DFT results

Calculations on Hf on an interstitial site at the Shockley partial with a 30° angle between Burgers vector and dislocation line in cubic Si [Fd-3m, cubic] (Burgers vector 1/6⟨112⟩, line along ⟨110⟩, glide plane (111), core structure: glide set, with its core atoms paired along the line, one defect per 15.4 Å of line) with r2SCAN yield a shortest bond length of Hf at the dislocation core in the +1 charge state of 2.55 Å, a Löwdin atomic charge of Hf at the dislocation core (defect charge state +1) of 0.33 e, a local magnetic moment of Hf at the dislocation core, charge state +1 (Hirshfeld partitioning) of 0.31 Bohr magnetons, a core-centre distance of the minimum-energy site, charge +1 of 0.9 Å and an excess Voronoi cell volume in the defect-free core at its preferred segregation site (charge state +1) of 4.4 %.